Be3SiAs2Te2 (P-4m2, #115) by an optimally tuned hybrid (PBE-based) -> tuned short-range Hartree–Fock exchange fraction 36.1 %, position variance ⟨r²⟩ − ⟨r⟩² of the tuning Wannier function 2.99 Å²
cubic double perovskite Ba2ScTaO6 by an optimally tuned hybrid (PBE-based) -> tuned short-range Hartree–Fock exchange fraction 24.4 %, position variance ⟨r²⟩ − ⟨r⟩² of the tuning Wannier function 1.46 Å²
Cs4ZnSb2 (R-3m) by an optimally tuned hybrid (PBE-based) -> tuned short-range Hartree–Fock exchange fraction 26.9 %, position variance ⟨r²⟩ − ⟨r⟩² of the tuning Wannier function 5.21 Å²
CsW3Br3Cl4 (R3, #146) by an optimally tuned hybrid (PBE-based) -> tuned short-range Hartree–Fock exchange fraction 11.9 %, position variance ⟨r²⟩ − ⟨r⟩² of the tuning Wannier function 5.74 Å²
2H-WSe2 (P63/mmc, #194) by an optimally tuned hybrid (PBE-based) -> tuned short-range Hartree–Fock exchange fraction 6.8 %, position variance ⟨r²⟩ − ⟨r⟩² of the tuning Wannier function 4.38 Å²
PbGa2O5 (P21/c, #14) by an optimally tuned hybrid (PBE-based) -> tuned short-range Hartree–Fock exchange fraction 24.4 %, position variance ⟨r²⟩ − ⟨r⟩² of the tuning Wannier function 0.97 Å²
Al2RhTa3O6F12 (P-3) by an optimally tuned hybrid (PBE-based) -> tuned short-range Hartree–Fock exchange fraction 25.3 %, position variance ⟨r²⟩ − ⟨r⟩² of the tuning Wannier function 1.10 Å²
AgGeSbSe3 (Cc) by an optimally tuned hybrid (PBE-based) -> tuned short-range Hartree–Fock exchange fraction 23.7 %, position variance ⟨r²⟩ − ⟨r⟩² of the tuning Wannier function 4.27 Å²
Tl2ReTcSe4 (R-3, #148) by an optimally tuned hybrid (PBE-based) -> tuned short-range Hartree–Fock exchange fraction 23.3 %, position variance ⟨r²⟩ − ⟨r⟩² of the tuning Wannier function 3.30 Å²
Hg3V2O6 (P21/c, #14) by an optimally tuned hybrid (PBE-based) -> tuned short-range Hartree–Fock exchange fraction 37.0 %, position variance ⟨r²⟩ − ⟨r⟩² of the tuning Wannier function 4.07 Å²
Ag2BeGeSe4 (I-4, #82) by an optimally tuned hybrid (PBE-based) -> tuned short-range Hartree–Fock exchange fraction 30.8 %, position variance ⟨r²⟩ − ⟨r⟩² of the tuning Wannier function 2.42 Å²
MoO3 (P31m) by an optimally tuned hybrid (PBE-based) -> tuned short-range Hartree–Fock exchange fraction 17.6 %, position variance ⟨r²⟩ − ⟨r⟩² of the tuning Wannier function 1.20 Å²
Cu12Ti5O16 (I23, #197) by an optimally tuned hybrid (PBE-based) -> tuned short-range Hartree–Fock exchange fraction 31.1 %, position variance ⟨r²⟩ − ⟨r⟩² of the tuning Wannier function 1.89 Å²
MgZnSi2P4 (P21, #4) by an optimally tuned hybrid (PBE-based) -> tuned short-range Hartree–Fock exchange fraction 25.1 %, position variance ⟨r²⟩ − ⟨r⟩² of the tuning Wannier function 2.94 Å²
Sb4TeS5 (Pmn21, #31) by an optimally tuned hybrid (PBE-based) -> tuned short-range Hartree–Fock exchange fraction 21.3 %, position variance ⟨r²⟩ − ⟨r⟩² of the tuning Wannier function 2.64 Å²
LiBiCl4 (I41/a) by an optimally tuned hybrid (PBE-based) -> tuned short-range Hartree–Fock exchange fraction 38.0 %, position variance ⟨r²⟩ − ⟨r⟩² of the tuning Wannier function 1.35 Å²
CdAl3As3Se (R3m) by an optimally tuned hybrid (PBE-based) -> tuned short-range Hartree–Fock exchange fraction 30.0 %, position variance ⟨r²⟩ − ⟨r⟩² of the tuning Wannier function 3.23 Å²
CsTiWO4(AsO4) (P3, #143) by an optimally tuned hybrid (PBE-based) -> tuned short-range Hartree–Fock exchange fraction 30.4 %, position variance ⟨r²⟩ − ⟨r⟩² of the tuning Wannier function 0.96 Å²
HgZnTe2 (Pna21) by an optimally tuned hybrid (PBE-based) -> tuned short-range Hartree–Fock exchange fraction 28.3 %, position variance ⟨r²⟩ − ⟨r⟩² of the tuning Wannier function 4.32 Å²
TlCu3In6SiTe13 (P1) by an optimally tuned hybrid (PBE-based) -> tuned short-range Hartree–Fock exchange fraction 31.5 %, position variance ⟨r²⟩ − ⟨r⟩² of the tuning Wannier function 3.24 Å²
KTl2LaS3 (P21/m, #11) by an optimally tuned hybrid (PBE-based) -> tuned short-range Hartree–Fock exchange fraction 23.4 %, position variance ⟨r²⟩ − ⟨r⟩² of the tuning Wannier function 6.40 Å²
ZnAl2GeN4 (I-42m) by an optimally tuned hybrid (PBE-based) -> tuned short-range Hartree–Fock exchange fraction 24.1 %, position variance ⟨r²⟩ − ⟨r⟩² of the tuning Wannier function 1.57 Å²
LiCu3H4 (I-42m, #121) by an optimally tuned hybrid (PBE-based) -> tuned short-range Hartree–Fock exchange fraction 23.9 %, position variance ⟨r²⟩ − ⟨r⟩² of the tuning Wannier function 1.52 Å²
ScGaAlN3 (Cc, #9) by an optimally tuned hybrid (PBE-based) -> tuned short-range Hartree–Fock exchange fraction 23.8 %, position variance ⟨r²⟩ − ⟨r⟩² of the tuning Wannier function 1.55 Å²